First-principles data

formula & space group & case & expt. & functional & remark & result \\
\hline
Cr(110) on AlPO4(10−12) (berlinite structure) & - & - & - & r2SCAN+rVV10 with HSE06 band edges & - & barrier height Φ$_{Bn}$ 2.81 eV \\
LaRhSbO$_6$ & P312 & - & - & r2SCAN & - & root-mean-square displacement of La along one axis at 0 K 0.035 Å; root-mean-square displacement of Rh along one axis at 0 K 0.031 Å; root-mean-square displacement of Sb along one axis at 0 K 0.030 Å; root-mean-square displacement of O along one axis at 0 K 0.057 Å \\
MnFeRh$_6$ & P4/mmm & - & - & r2SCAN with spin–orbit coupling & - & MAE/V -0.96 MJ/m³; magnetocrystalline anisotropy energy -0.33 meV per magnetic atom \\
NaCoPO$_4$ & P2$_1$/c & at 300 K & - & r2SCAN+U & - & 90% quantile of the κ$_L$-weighted phonon frequency distribution for a 100 nm grain size 145 cm^-1 \\
Sb$_2$S$_3$ & P2$_1$/c & - & - & r2SCAN with spin–orbit coupling & - & undoped thermopower at 900 K with ∇T along the direction of best electrical conduction -51 μV/K; intrinsic S at T = 900 K along the principal axis with the smallest σ 21 μV/K \\
TiNb$_2$O$_7$ & Cm & - & - & r2SCAN with spin–orbit coupling & The holes are so heavy that they may hop rather than move in bands, which the calculation assumes & intrinsic electron or hole concentration at 900 K 3e+15 cm^-3 \\
Y$_8$IrCu$_2$ & C2/m & 193Ir Mössbauer resonance & - & r2SCAN & - & QS(Ir) 1.78 mm/s; electric field gradient V$_{zz}$ at Ir 11.1 ×10²¹ V/m²; quadrupole asymmetry parameter for iridium 0.49 \\
Zr$_2$Co$_2$Ga & Immm & - & - & r2SCAN with spin–orbit coupling & - & Zr orbital moment for magnetization along the b axis -0.012 Bohr magnetons; Zr orbital moment for magnetization along the a axis -0.010 Bohr magnetons \\
FeRuAl$_2$ & I4/mmm & - & - & r2SCAN & - & plasma energy 4.03 eV; rms Fermi velocity ⟨v_F²⟩^(1/2) 3.46 ×10⁵ m/s; ρ$_0$ × λ 12.1 ×10⁻¹⁶ Ω m²; min. plasma freq. 2.29 eV; max. plasma freq. 4.66 eV; resistivity–mean free path product along the best axis 9.08 ×10⁻¹⁶ Ω m² \\
AgAsSe$_2$ & R$\bar{3}$m & - & AgAsSe2 (rocksalt (B1), Fm-3m): band gap 0.9 eV & GW (G0W0@HSE06) & - & calculated E$_{gap}$ 0.4 eV \\
Mn$_9$Au$_{31}$ & P4/m & - & - & r2SCAN with spin–orbit coupling & - & MAE/V 0.21 MJ/m³; magnetocrystalline anisotropy energy 0.098 meV per magnetic atom \\
Ba2TiS4 & Pnma & S vacancy, site 8d at 0.17 0.51 0.65 & - & HSE06 & further charges may be stable; From another starting structure this defect rearranged the whole cell, so a lower form exists, its energies are upper limits, and its levels may be wrong & (1+/0) CTL below the CBM 0.39 eV \\